* low-density amorphous InGaZnO4 (5.53 g/cm³), O vacancy holding one H (charge 0; as H on metal; the missing O was bonded to 1 In, 2 Ga and 1 Zn; nearest metals Ga at 1.8 Å, In at 2.5 Å, Ga at 2.6 Å, Zn at 2.6 Å and Zn at 3.3 Å): DFT (r2SCAN) (remark: not checked against measurements; a learned potential made the glass; it may ionize in a larger cell; this form is never the stable one in HSE06) standard deviation σ of the entire In, Ga and H hyperfine pattern in ESR 455.7 mT, standard deviation of the complete electron paramagnetic resonance line shape from hyperfine coupling to all indium, gallium and hydrogen nuclei but the single largest contributor 11.5 mT, spin PR (fraction of the ~170-atom supercell) 0.036